Computed values

According to DFT-r2SCAN, CaPd₂As₂ (No. 123) has a nearest-neighbour As–As distance of 2.53 angstrom, a nearest-neighbour Pd–As distance of 2.55 angstrom and a nearest-neighbour Ca–As distance of 3.23 angstrom.